First-principles data

Ni3Sn-type Pt3U was studied in optB86b-vdW+SOC, where its magnetic moment per atom equals 0.22 μB per atom. Within HSE, Co_Ni in intermetallic Ru5Ni (R32, no. 155) (1 in every 4 substituted) is found to have a density of states within about 0.4 eV of the Fermi energy of 0.711 states/eV per atom. K substituting for Rb in Cs2RbAlCl6 (Fm-3m) (1 in 4) was studied in GGA-PBEsol, where its substitutional energy equals -0.11 eV. Within GGA-PBEsol, neutral V_W (site 2 of 2) in intermetallic WIr2Co (Amm2, no. 38) (32-atom cell, μi = μi(pure element)) is found to have an E_form of 3.10 eV. Within r²SCAN, neutral V_Au in intermetallic Sc2AuGa3 (P3m1, no. 156) (periodic cell with 36 atoms) is found to have a mean radial displacement of the defect's first coordination shell (positive outward) of -0.081 Å and a maximum host-atom displacement Δr_max of 0.162 Å. In substituting for Sn (next to 6 Ag and 6 Sn) in Pd4Ag5Sn3 (P3m1) (1 in 12) was studied in GGA-PBEsol, where its substitutional energy equals -0.18 eV. Within r²SCAN, neutral O_i in AlGa3NAs3 (Pmm2, no. 25) (periodic cell with 32 atoms) is found to have a maximum host-atom displacement Δr_max of 0.707 Å. Within vdW-DF2, neutral V_Se (site 3 of 8) in titanium tin platinum selenide TiSn2PtSe8 (P1, no. 1) (24-atom cell, μi = μi(pure element)) (remark: doubtful: it includes the strain energy of another functional's geometry) is found to have an E_form of 0.54 eV. Within r²SCAN, Hf_Cu in delafossite CuScO2 (R-3m, no. 166) (1 in every 7 substituted) is found to have a cell spin magnetic moment of 1 μB and a highest spin magnetic moment among all atomic sites of 0.195 μB. Within vdW-DF3-opt1, the hafnium oxide Hf4O (Pm-3m, no. 221) is found to have a density of states within about 0.4 eV of the Fermi energy of 0.767 states/eV per atom. Cd_Cu in fcc Cu (1 in every 27 substituted) was studied in HSE (remark: doubtful: it includes the strain energy of another functional's geometry), where its substitutional energy equals 0.25 eV. Within r2SCAN+rVV10, a (100) slab of cesium aluminum chloride CsAlCl4 (Pnma, no. 62) (5.8 Å thick film) is found to have a specific surface energy of 0.14 J m⁻². The (100) surface of TbRh2Ge2 (I4/mmm) (8.2 Å film) was studied in GGA-PBEsol, where its electron work function equals 4.16 eV. Within r2SCAN+rVV10, YSc2AlN4 (R-3m) is found to have a calculated largest energy gap near the Fermi level of 0.521 eV and a calculated electronic gap between occupied and empty levels of 0.521 eV. Within r²SCAN, neutral Mg_i in magnesium manganese chromium selenide MgMnCr4Se8 (F-43m, no. 216) (periodic cell with 28 atoms) is found to have a calculated largest energy gap near the Fermi level of 0.221 eV and a calculated electronic gap between occupied and empty levels of 0.000 eV. Within HSE, Cd4Mg2Se2S3Te (Cm, no. 8) is found to have a density of 4.461 g/cm³, a mean distance to the closest neighbouring atom of 2.548 Å, a cell length a of 22.07 Å, a cell parameter along the b axis of 4.261 Å, a c of 7.392 Å and a β angle of the conventional unit cell of 109.5 deg. Within DFT-LDA, the hafnium niobium carbide HfNb2C3 (P-3m1, no. 164) is found to have a calculated bandgap energy of 0.00 eV. intermetallic Sc5Ga3 (C2/m, no. 12) was studied in SCAN+rVV10, where its density of states within about 0.4 eV of the Fermi energy equals 0.856 states/eV per atom. Within DFT-LDA, the (010) surface of NiCu5 (Amm2) (7.5 Å film) (remark: doubtful: it includes the strain energy of another functional's geometry) is found to have a specific surface energy of 2.19 J m⁻². A neutral Cu-on-Ag antisite in Ag2CuAl9 (P-3) (36-atom cell, from the pure elements) was studied in GGA-PBEsol, where its E_form equals -0.20 eV. intermetallic RhCo4 (R-3m, no. 166) was studied in MACE-MPA-0 (machine-learned potential), where its atomic volume equals 11.9 Å^3/atom. Within MS-B86bl, intermetallic Zr4PtCu (P4/mmm, no. 123) (remark: doubtful: it includes the strain energy of another functional's geometry) is found to have an E_f of -0.45 eV per atom. Within revTPSS, a (101) slab of magnesium sulfide MgS (P42/mnm, no. 136) (10.5 Å thick film) is found to have an ionisation energy of 6.30 eV. A neutral Pd vacancy in ScPdGa5 (P4/mmm) (28-atom cell) was studied in r²SCAN, where its mean radial displacement of the defect's first coordination shell (positive outward) equals -0.193 Å and its maximum host-atom displacement Δr_max equals 0.193 Å. intermetallic Ni3Cu2 (R-3m, no. 166) was studied in GGA-PBEsol, where its atomic volume equals 10.7 Å^3/atom. Within DFT-LDA, intermetallic ScNi2Al3 (P63/mmc, no. 194) is found to have a density of states within about 0.4 eV of the Fermi energy of 0.434 states/eV per atom. A (010) slab of rubidium lutetium fluoride Rb3LuF6 (C2/m, no. 12) (6.6 Å thick film) was studied in GGA-PBEsol, where its specific surface energy equals 0.23 J m⁻². the rubidium iridium oxide Rb3IrO4 (I4/mmm, no. 139) was studied in HSE, where its E_f equals -1.16 eV per atom. intermetallic Pd2NiAu(11-20) surface (R-3m, no. 166) (5.5 Å thick film) was studied in HSE12s, where its magnetic moment per atom equals 0.48 μB per atom. Within MS0, MnReFe4Al6 (C2/m) is found to have a magnetic moment per atom of 0.41 μB per atom. Within PET-OMAD-S (machine-learned potential), Al2GaN2P (P3m1, no. 156) is found to have a C44 of 59.82 GPa, a Poisson's ratio (Hill) of 0.292, a Vickers hardness HV from an empirical formula of 9.605 GPa, a longitudinal wave speed cL in a polycrystal of 7.630 km s⁻¹, a speed of sound (shear waves, polycrystal) of 4.136 km s⁻¹ and a θD from the mean sound velocity of 575.7 K. Within HSE, a (110) slab of lanthanum niobium oxide LaNb2O6 (C2/m, no. 12) (11.0 Å thick film) is found to have a density of states within about 0.2 eV of the Fermi energy of 0.187 states/eV per atom.